| Crystal | Space group | System | Theory | Remark | Result |
|---|---|---|---|---|---|
| gaseous BH2(SiMe3) | - | name: (trimethylsilyl)borane | ωB97M-V//ωB97X-D3(BJ) | - | B 2p character of the excess-electron orbital in the relaxed anion 86 %; Si 3p character of the excess-electron orbital in the relaxed anion 5 %; √⟨r²⟩ of the excess-electron orbital at the anion's equilibrium structure 2.0 Å |
| alpha-quartz SiO2 | P3221, no. 154 | Y substitutional on Si (Y_{Si}), charge 0, spin 1/2, about C1 symmetry, nucleus: Si with 4 O at 1.60 to 1.61 Å, 3.53 Å from the atom with the most spin | DD-PBE0 on HSE06 geometries | - | spin-up minus spin-down electron count in the atom's Voronoi cell 0.000 electrons |
| strontium-doped Hf0.25Zr0.75O2 in the polar Pca2_1 phase, Sr on 3.12% of cation sites with compensating V_O on 1.56% of O sites | - | unstressed, one Zr24Hf7SrO63 special quasi-random structure, single-domain, long axis labelled 1, positive 3 along the polarization relative to the fluorite parent phase | HSE | not checked against measurements | elastic constant C44 87 GPa; elastic constant C55 76 GPa; elastic constant C66 112 GPa |
| substitutional Ti on Al sites at the Σ5 (310)[001] STGB in L1₂ Al3Sc | - | solute concentration per unit boundary area: 1.89 nm⁻² | PBEsol + Landauer transport | the same calculation in r2SCAN missed its lab check on pure metals' clean boundaries; what a magnetic solute adds depends strongly on the functional; the functionals differ on the solute's moment; may not be converged; its magnetic state is unsure | specific resistance, ↑ spin channel only 3.70 fΩ m²; spin-down resistance-area product 3.70 fΩ m² |
| amorphous InGaZnO4 | - | O atom (bonded to 2 Ga and 2 Zn; 2.75 Å from the defect) at an O vacancy holding two H (charge +2; as one H on metal and a hydroxyl; the missing O was bonded to 2 Ga and 1 Zn; nearest metals Ga at 2.0 Å, Zn at 2.1 Å, Ga at 2.5 Å, Ga at 3.1 Å and In at 3.4 Å) | r²SCAN | such values missed their lab check; a learned potential made the glass | nuclear quadrupole coupling constant C_Q of ¹⁷O 4.29 MHz; asymmetry parameter η of the electric field gradient tensor 0.44 |
| WBr2* + H* → WBr* + HBr* step on the (110) surface of W | - | - | r2SCAN+rVV10//rev-vdW-DF2 | this method puts whole depositions too far uphill | reaction energy relative to isolated adsorbed species, without coadsorbate interactions 2.68 eV |
| a-In-Zn-O (cation ratio In:Zn = 1:1) | - | Zn atom (bonded to 5 O at 1.98 to 2.30 Å), quenched structure 2, no defects | r²SCAN | such values missed their lab check; a learned potential made the glass; the sign means little, as η is near 1 | QCC C_Q for Zn-67 -14.7 MHz; asymmetry parameter η of the electric field gradient tensor 0.93 |
| Ru(0001)/RuAl(110) contact with hcp Ru below and CsCl-type RuAl above | - | bottom-up layer order, 15:8 surface-cell ratio, up to 2% applied strain, close-packed rows parallel | r2SCAN + Landauer transport | this method missed its lab check on sharp joins of pure metals; an idealized interface; it has moments that may be an artifact | RA product 1.14 fΩ m²; 1 − T̄ for electrons incident from the lower Ru (T̄ = mean transmission probability) 66.8 %; mean electron reflection probability for incidence from the upper RuAl 59.1 %; area-normalized Landauer conductance 0.5533 ×10¹⁵ S/m² |
| gas-phase dissociative electron attachment e⁻ + In(OiPr) → In⁻ + OiPr | - | - | CCSD(T)//ωB97X-D3(BJ) | not checked against measurements; an atom's spin-orbit lowering may be too small | 0 K thermochemical limit for the reaction 3.27 eV |
| wurtzite-type GaN with lutetium substituted on 8.33% of the cation sites | - | film orientation (0001), +1% biaxial strain, Ga44Lu4N48 simulation cell, one quasi-random structure | GGA-PBEsol | the same calculation in r2SCAN+rVV10 missed its lab check | ordinary component of the high-frequency dielectric tensor, E ⊥ c 6.09; optical dielectric constant along the c-axis 6.22 |
| H interstitial near the nitrided SiO2/4H-SiC interface on the polar faces | - | 4.9 Å into the 4H-SiC from interface 1, the Si face, (0001), of 4H-SiC against nitrided SiO2, bonded to 1 C + 1 Si at charge +1, bonded to 2 Si at charge -1, Fermi level at the VBM of 4H-SiC, against H2 molecules | HSE | one site in one model; its depth differs with its charge; not checked against measurements | formation energy, charge state -1 4.14 eV |
| Si-I | - | Bi-vacancy complex (Bi_{Si}–V_{Si}), overall spin moment 2 μB when the defect charge is +1, 1 μB when it is 0 | HISS | the spin is unsure; may be a broken-symmetry spin state; such values missed their lab check | relaxation energy in charge state +1, from the equilibrium geometry of charge state 0 0.12 eV; Huang–Rhys factor on the q = +1 potential energy surface, starting from the q = 0 structure 6.2; effective phonon energy ħΩ in charge state +1, along the +1/0 configuration coordinate 19 meV; relaxation energy in charge state 0, from the equilibrium geometry of charge state +1 0.13 eV; Huang–Rhys factor on the q = 0 potential energy surface, starting from the q = +1 structure 6.6; effective phonon energy ħΩ in charge state 0, along the +1/0 configuration coordinate 19 meV |
| HF-aided breaking of the Si-Cl bond of SiH3-Cl by H2O under aqueous conditions | - | microsolvated by 3 extra waters, 1 mol/L etchant, associative route | r2SCAN-D4/SMD//B3LYP-D4 | this method missed its lab check; the change with temperature is unreliable | log10 of the reaction rate per bond in 1/s from the Eyring equation at 80 °C with 1 M etchant 7.7 |
| the gas-phase dissociative ionization e⁻ + VH → V⁺ + H + 2 e⁻ | - | - | B2GP-PLYP-D3(BJ)//ωB97X-D3(BJ) | not checked against measurements | 0 K thermochemical limit for the reaction 8.96 eV |
| aqueous oxidation of the Si-Si bond of SiH-Si across the dimer of a nine-atom cage cut from Si(100) and capped with H (a cluster model of silicon) by HO2⁻ | - | 3 more waters included explicitly, 1 mol dm⁻³ etchant, oxidation proceeds stepwise | ωB97M-V/C-PCM//B3LYP-D4 | this method missed its lab check | G(reactant complex) − G(separated reactants) at 25 °C 29.6 kJ/mol; Gibbs energy of activation Δ‡G for TS1 measured from the isolated reactants (formation of the Si-O bond, 25 °C) 27.4 kJ/mol; free energy of the intermediate before bond cleavage with respect to the isolated reactants at 25 °C 8.7 kJ/mol; ΔG‡ of TS2 measured from the separated reactants at 25 °C (Si–O formation with Si–Si and O–O scission) 39.8 kJ/mol; ΔG(separated reactants → product complex) at 25 °C -485.1 kJ/mol |
| Cu–Cl bond cleavage in adsorbed CuCl on Cu(111), leaving Cu* and Cl* | - | - | rev-vdW-DF2 | this method missed its lab check; it probably has a faster way to split | ETS − EIS, with the adsorbed reactant as initial state 0.17 eV; Ea,app (from the gas-phase reactant) -2.26 eV |
| a-InGaZnO (In:Ga:Zn = 3:2:1) | - | Ga atom (neighbours O at 1.84, 1.84 and 1.86 Å; nearest metal In at 2.87 Å; 1.82 Å from the defect) with the most spin in its sphere at an O vacancy (charge +1; the missing O was bonded to 3 In and 1 Ga; nearest metals Ga at 1.8 Å, In at 2.3 Å, In at 2.6 Å, In at 2.7 Å and In at 3.7 Å) | r²SCAN | not checked against measurements; a learned potential made the glass; this method's Ga and In couplings were 30 to 70% too small in two measured radicals; the isotropic part lacks core polarization; this form is never the stable one in HSE06 | isotropic average Tr(A)/3 of the ⁶⁹Ga hyperfine tensor 1822 MHz; ⁶⁹Ga principal HFCC (smallest in magnitude) 1761 MHz; intermediate-magnitude ⁶⁹Ga A-tensor principal component 1762 MHz; ⁶⁹Ga hyperfine coupling Azz (largest-magnitude principal value) 1941 MHz |
| intermediate in the aqueous cleavage of the Si-O bond of Si(CH3)2F-OSiH3 (a cluster model of a low-k organosilicate) by acid hydrolysis with H3O⁺ | - | 3 further explicit waters, etchant at 1 mol/L, associative path; at this point: adduct | B3LYP-D4/C-PCM | a structure keeps a stray imaginary mode | Si–O distance to the leaving group 2.063 Å |
| HfO2 in space group Pca2₁ (No. 29) | - | (101)-oriented layer strained biaxially by -3%, whole-crystal polarization flip by way of the tetragonal polymorph | r2SCAN+rVV10 | not checked against measurements; the tetragonal structure is no minimum here, so the path may pass by others | switching barrier Eb 76.4 meV per formula unit; ½ΔP on switching, c-axis component 59.7 μC/cm2; out-of-plane Ps 44.3 μC/cm2 |
| non-crystalline Si3N4 with 4.3 surface NH2 and 4.3 surface NH per square nanometer | - | reaction [C2H3O2]* + MoF6 → F* + [C2H3O2]MoF5 at a full inhibitor layer of acetic acid (bound by AcOH + NH2* → C2H3O2* + NH3; 4.3 per nm²), A = 1.16 nm², P = 10 Pa | transition-state theory on HSE06-D3(BJ)//r2SCAN+rVV10 | not checked against measurements; from a constrained structure, not a true saddle; its edge-sharing tetrahedra may be unusually reactive; its electronic state is in doubt; one patch of a glass that a learned potential made; the slab has a lower form; with estimated vibrations | log10 k_fwd (k_fwd in s⁻¹, adsorbed reactant) at 400 °C 3.1 |
| neutral Mg atom interacting with a neutral Re atom in vacuum | - | energies in the center-of-mass system, collision at zero impact parameter, lowest state found | scalar-relativistic ωB97M-V | not checked against measurements | r_min at 300 eV 0.770 Å; r_min at 1000 eV 0.543 Å; r_min at 3000 eV 0.3755 Å |
| bare Ru(0001) against SiOCH (modelled by methylated amorphous SiO2 with 2.8 Si-CH3 and 1.4 OH per nm²) | - | initial uptake of (2,4-dimethylpentadienyl)(ethylcyclopentadienyl)ruthenium after the inhibitor acetylacetone (enol) (100 Pa; a layer with a one-molecule gap in each cell wherever it stays), precursor supplied at 10 Pa | transition-state theory on rev-vdW-DF2//r2SCAN+rVV10 (no better than guessing on published processes) | this method missed its lab check on sticking probabilities; first steps on ideal surfaces, not a film's selectivity; one patch of a glass that a learned potential made; the limits are for a further step that takes 1 s or no time; the slab may have a lower form; this approach missed its lab check on selectivity; uptake on Ru(0001) may be too high; uptake on SiOCH may be too low | lower limit of log_10[R_uptake(Ru(0001))/R_uptake(SiOCH)] at 150 °C 10.9; upper limit of log10 of the uptake rate on Ru(0001) over that on SiOCH at 150 °C 12.4 |
| a-InGaZnO (In:Ga:Zn = 3:1:2) | - | In atom (bonded to 5 O; 3.85 Å from the defect) at interstitial H (charge -1; as H on metal; nearest metals In at 1.8 Å, In at 2.1 Å, Zn at 2.6 Å, Ga at 3.1 Å and In at 3.2 Å) | r²SCAN | such values missed their lab check, which had only other elements; a learned potential made the glass; usually not the lowest form at this charge | ¹¹⁵In quadrupolar coupling constant C_Q -338 MHz; asymmetry parameter η of the electric field gradient tensor 0.70 |
| the gas-phase reaction ZnEt2(NHMe2) → ZnEt2 + HNMe2 | - | - | a collision-limit estimate on r2SCAN-D4//PBE0-D3(BJ) | not checked against measurements; at the collision or kT/h limit | upper limit of log10 k∞ (k∞ in s⁻¹) at 200 °C 13.0 |
| fluorinated α-Al2O3(0001), θ(F) = 15.3 nm⁻² | - | reaction Al* + 3 F* + 3 H2O(g) → Al vacancy + Al(OH)3(g) + 3 HF(g) at a top Al atom (originally bonded to 3 O and 3 F), lateral cell area of 1.37 nm² | RPBE//r2SCAN+rVV10 | r2SCAN+rVV10 missed its lab check on which materials etch | overall reaction energy, normalized per atom removed 3.92 eV |
| aqueous-phase scission of the Si-O linkage by NH2O⁻ in the Si(OSiH3)2(CH3)-OSiH3 cluster representing an organosilicate low-κ dielectric | - | microsolvated by 3 extra waters, 1 mol/L etchant, associative route | ωB97M-V/C-PCM//B3LYP-D4 | this method missed its lab check | G(reactant complex) − G(separated reactants) at 25 °C 41.8 kJ/mol; Gibbs energy of activation Δ‡G for TS1 measured from the isolated reactants (formation of the Si-O bond, 25 °C) 47.1 kJ/mol; Gibbs free energy of the intermediate (adduct) relative to the separated reactants at 25 °C 3.4 kJ/mol; relative free energy of TS2 at 25 °C (Si-O cleavage, separated reactants taken as zero) 45.0 kJ/mol; ΔG(separated reactants → product complex) at 25 °C 7.1 kJ/mol |
| neutral S atom interacting with a neutral In atom in vacuum | - | lowest electronic state obtained, classical binary collision, repulsive part of the potential only, energy in the centre-of-mass frame | scalar-relativistic PBE0 | not checked against measurements | diffusion cross-section Q⁽¹⁾ at E = 100 eV 4.00 Å²; diffusion cross-section Q⁽¹⁾ at E = 300 eV 2.43 Å²; diffusion cross-section Q⁽¹⁾ at E = 1000 eV 1.29 Å² |
| amorphous In-Ga-Zn oxide (In:Ga:Zn = 10:1:1) | - | O atom (bonded to 4 In; 3.21 Å from the defect) at an O vacancy (charge 0; the missing O was bonded to 3 In; nearest metals In at 1.9 Å, In at 2.0 Å, In at 2.3 Å, In at 3.5 Å and In at 3.8 Å) | HSE06 on r2SCAN geometries | such values missed their lab check; a learned potential made the glass; it may ionize in a larger cell | nuclear quadrupole coupling constant C_Q of ¹⁷O 1.38 MHz |
| decomposition of surface-bound O2 to 2 surface-bound oxygen atoms on Ir(111) already carrying 5.8 O per nm² | - | simulation cell of 1.03 nm² in the surface plane | rev-vdW-DF2 | - | oxygen–oxygen distance in the transition structure (bond being broken) 1.63 Å; ν_imag of the transition state (magnitude, slab frozen) 374 1/cm; q_Bader(ads) at the TS -0.86 e; ZPE(TS) − ZPE(reactant state) -0.04 eV |
| gas-phase dissociative ionization e⁻ + Li(Me-amd) → Li + Me-amd⁺ (rearranged) + 2 e⁻ | - | Me-amd: N,N'-dimethylacetamidinato | PBE0-D3(BJ)//ωB97X-D3(BJ) | not checked against measurements | 0 K thermochemical limit for the reaction 11.75 eV |
| a free-standing (110) film of 8 cation layers cut from polar orthorhombic (Pca21) ZrO2 | - | polar axis c, with 4 H2O taken up on each face per 37 Å² cell | r2SCAN+rVV10 | not checked against measurements | average cation Bader charge in cation layer 1 from the surface (averaged over both surfaces) 2.70 e; average cation Bader charge in cation layer 2 from the surface (averaged over both surfaces) 2.68 e; average cation Bader charge in cation layer 3 from the surface (averaged over both surfaces) 2.68 e; average cation Bader charge in cation layer 4 from the surface (averaged over both surfaces) 2.68 e |
| the gas-phase reaction SnF4 + H2S → SnF3(SH) + HF | - | - | r2SCAN-D4//PBE0-D3(BJ) | not checked against measurements | enthalpy of reaction at 298 K -23.1 kJ/mol |